methylated amorphous SiO₂ with 2.8 Si-CH₃/nm² and 1.4 OH/nm² (model of SiOCH), reaction O-H* + Ru(tmm)(CO)3 → O-Ru(CO)3(tmm·H)* (Ru(tmm)(CO)3 = tricarbonyl(trimethylenemethane)ruthenium) at a full inhibitor layer of 1,3-diisopropylimidazol-2-ylidene (bound by IiPr + H* → C9H17N2*; 0.7 per nm²), 1.45 nm² supercell, gas pressure 10 Pa by transition-state theory on r2SCAN+rVV10 (remark: not checked against measurements; one patch of a glass that a learned potential made; the product can fall back, so it assumes a further step that takes 1 s; the slab may have a lower form; with estimated vibrations) -> log10 of the net rate per site in s⁻¹ at 150 °C, ignoring competing reactions -27.6, log10 of the net rate per site in s⁻¹ at 250 °C, ignoring competing reactions -24.9, log10 of the net rate per site in s⁻¹ at 350 °C, ignoring competing reactions -23.2
pristine TiN(100), reaction RuO4 → RuO3* + O* at a full inhibitor layer of 1-octanethiol (bound by OctSH → C8H17S* + ½ H2; 5.6 per nm²), less one molecule per cell,, 1.78 nm² supercell, gas pressure 10 Pa by transition-state theory on r2SCAN+rVV10 (remark: not checked against measurements; from a constrained structure, not a true saddle; the product can fall back, so it assumes a further step that takes 1 s; the reference layer relaxed to a lower form; with estimated vibrations) -> log10 of the net rate per site in s⁻¹ at 150 °C, ignoring competing reactions -6.1, log10 of the net rate per site in s⁻¹ at 250 °C, ignoring competing reactions -4.7, log10 of the net rate per site in s⁻¹ at 350 °C, ignoring competing reactions -3.8
amorphous HfO2 with 6.7 OH per nm², reaction [C5H7O2]* + HfCl4 → Cl* + [C5H7O2]HfCl3* at a full inhibitor layer of acetylacetone (enol) (bound by Hacac + OH* → C5H7O2* + H2O; 3.3 per nm²), 1.19 nm² cell, gas at 10 Pa by transition-state theory on r2SCAN+rVV10 (remark: not checked against measurements; from a constrained structure, not a true saddle; in the adsorbed product the ligand only bridges to the surface; one patch of a glass that a learned potential made; the product can fall back, so it assumes a further step that takes 1 s; the top may be a constrained point on the way into the layer; with estimated vibrations) -> log10 of the net rate per site in s⁻¹ at 150 °C, ignoring competing reactions 4.1, log10 of the net rate per site in s⁻¹ at 250 °C, ignoring competing reactions 3.3, log10 of the net rate per site in s⁻¹ at 350 °C, ignoring competing reactions 0.7
bare Cu(111) surface, reaction TiBr4 → TiBr3* + Br* at a full inhibitor layer of aniline (bound by aniline → C6H6N* + ½ H2; 5.4 per nm²), less one molecule per cell,, 1.48 nm² supercell, gas pressure 10 Pa by transition-state theory on r2SCAN+rVV10 (remark: not checked against measurements; an inhibitor lifts off the surface, over an unknown barrier; from a constrained structure, not a true saddle; includes a rearrangement of the surface; the inhibitors move aside, over an unknown barrier; the product can fall back, so it assumes a further step that takes 1 s; the top may be a constrained point on the way into the layer; with estimated vibrations) -> log10 of the net rate per site in s⁻¹ at 250 °C, ignoring competing reactions -10.6, log10 of the net rate per site in s⁻¹ at 400 °C, ignoring competing reactions -11.0, log10 of the net rate per site in s⁻¹ at 550 °C, ignoring competing reactions -11.2
bare W(110) surface, reaction ZrCl4 → ZrCl3* + Cl* at a full inhibitor layer of aniline (bound by aniline → C6H6N* + ½ H2; 2.7 per nm²), 1.48 nm² supercell, gas pressure 10 Pa by transition-state theory on rev-vdW-DF2//r2SCAN+rVV10 (remark: not checked against measurements; the product can fall back, so it assumes a further step that takes 1 s; with estimated vibrations) -> log10 of the net rate per site in s⁻¹ at 150 °C, ignoring competing reactions -2.2, log10 of the net rate per site in s⁻¹ at 250 °C, ignoring competing reactions -4.4, log10 of the net rate per site in s⁻¹ at 350 °C, ignoring competing reactions -5.9
bare Ru(0001) surface, reaction [C5H14NSi]* + RuCpEt(CO)2 → Et* + [C5H14NSi]Ru(C5H5)(CO)2* (RuCpEt(CO)2 = dicarbonyl(cyclopentadienyl)(ethyl)ruthenium) at a full inhibitor layer of (dimethylamino)trimethylsilane (bound by SiMe3(NMe2) → SiC5H14N* + ½ H2; 1.9 per nm²), 1.57 nm² supercell, gas pressure 10 Pa by transition-state theory on optB88-vdW//r2SCAN+rVV10 (remark: not checked against measurements; from a constrained structure, not a true saddle; the final products' energy is unknown; with estimated vibrations) -> log10 of the net rate per site in s⁻¹ at 150 °C, ignoring competing reactions -32.7, log10 of the net rate per site in s⁻¹ at 250 °C, ignoring competing reactions -27.0, log10 of the net rate per site in s⁻¹ at 350 °C, ignoring competing reactions -23.1